[r2SCAN] HfSc6S8 (space group No. 225): mean Bader charge (Sc) = 1.68 e, mean Bader charge (Hf) = 1.94 e, mean Bader charge (S) = -1.50 e